Simulation summary

crystal  symmetry  case  method  remark  result
amorphous InGaZnO4 (cooled at 270 K/ps)  -  O atom (bonded to 1 In, 1 Ga and 1 Zn; 3.55 Å from the defect) at an O vacancy (charge 0; the missing O was bonded to 1 In, 2 Ga and 1 Zn; nearest metals In at 1.2 Å, Ga at 1.7 Å, Ga at 2.3 Å, Zn at 2.6 Å and In at 3.6 Å)  HSE06 on r2SCAN geometries  such values missed their lab check; a learned potential made the glass  nuclear quadrupole coupling constant C_Q of ¹⁷O 4.83 MHz
appearance of F⁺ from gaseous GeHF$_2$Cl under electron impact (co-products: GeHFCl + 2 e⁻)  -  -  r2SCAN-D4//ωB97X-D3(BJ)  not checked against measurements  thermodynamic threshold energy at 0 K 22.81 eV
clean amorphous Al$_2$O$_3$ surface  -  C atom (in C2H6Al; bonded to 3 H and Al, and to Al of the surface) of reacted AlMe2Cl (split into C2H6Al (on Al and O) and Cl (on Al)), coverage 0.90 per nm²  HSE06 ΔSCF on r2SCAN+rVV10 geometries  not checked against measurements; one small patch, and a learned potential made the glass; other products may be lower  C 1s binding energy shift relative to C bonded to 3 H and Al in gas-phase AlMe2Cl 0.65 eV
CHCHCCHCH adsorbed on Ni-terminated δ-Ni2Si(100) (axes b < a < c)  -  -  rev-vdW-DF2  this method missed its lab check  ΔE$_f$ [CH$_4$(g)/H$_2$(g) reference] 5.63 eV
Cu3Al  Pmmn  Cu vacancy, with the a axis shorter than b  RPBE + transition-state theory with r2SCAN vibrations  the same calculation in r2SCAN missed its lab check on diffusion in compounds  base-10 logarithm of the b-axis defect diffusivity in cm²/s at 300 °C -7.6
4H-SiC  P6$_3$mc, no. 186  carbon–silicon divacancy, 4H polytype, charge -1, spin 1/2, on the quasi-cubic site of C and the quasi-cubic site of Si, about Cs symmetry, nucleus: Si with 4 C at 1.81 to 1.91 Å, 3.67 Å from the atom with the most spin, mean of 2 alike  hybrid DFT (HSE06)  the isotropic part lacks core polarization  ²⁹Si A-tensor principal component of least magnitude 5.05 MHz; ²⁹Si hyperfine parameter A$_2$ (principal values ordered by magnitude) 5.60 MHz; ²⁹Si principal hyperfine coupling constant of largest magnitude 5.72 MHz
Ir(111), with a quarter layer of O in fcc hollows (2×2)  -  C atom (bonded to H, O and 2 C) of intact adsorbed iPrOH, coverage 0.98 per nm²  r2SCAN+rVV10  -  r(C-H) 1.09 Å; r(C-O) 1.47 Å; d(C–C) 1.51 Å; height above the topmost non-hydrogen atom of the adsorbate-free surface 2.0 Å
gas-phase reaction SnH3(OMe) → SnH2(OMe) + H  -  -  r2SCAN-D4//PBE0-D3(BJ)  -  BDE at 298 K 294.9 kJ mol⁻¹
ordinary Si–Si bond in the vicinity of the Si(001)/Si$_4$O$_5$N$_2$ interface  -  0.1 Å into the amorphous Si4O5N2 from interface 2, total charge 0, reaction: Si-Si + H2 → Si-H + H-Si  DFT (r2SCAN)  one path at one site in one model; more than one step, with one saddle converged; not checked against measurements  forward activation energy 2.07 eV; backward barrier 0.96 eV
ZrHfO$_4$  Pc, no. 7  O vacancy adjacent to a H interstitial defect, polar orthorhombic phase, Hf and Zr in alternate (001) planes, charge -3, at a 3-fold site of O, C1 symmetry, atom: the defect's H, with 2 Zr, 1 Hf and 1 O as neighbours  DFT (r2SCAN)  -  on-site force constant along the stiffest axis (all other atoms fixed) 9.44 eV/Å²; on-site force constant along the intermediate principal axis (all other atoms fixed) 4.71 eV/Å²; self-force constant along the softest principal axis with the rest of the lattice frozen 2.20 eV/Å²; harmonic zero-point energy difference (H minus D) 63 meV
hydrogen interstitial near the interface between monoclinic HfO$_2$(001) and amorphous SiO$_2$  -  0.9 Å into the amorphous SiO2 from interface 1, bonded to 1 O at charge +1, bonded to 1 Si at charge -1  TASK  one site in one model; the same calculation in HSE06 missed its lab check  trap level E$_t$(+1/-1) above E$_V$ of monoclinic HfO$_2$ 3.95 eV
diamond cubic Si  Fd-3m  interstitial As, charge 0, spin 1/2, about Cs symmetry, nucleus: Si with 4 Si at 2.31 to 2.38 Å, 2.83 Å from the atom with the most spin, mean of 2 alike  r2SCAN on HSE06 geometries  -  spin density integrated over the atom's Voronoi cell 0.026 electrons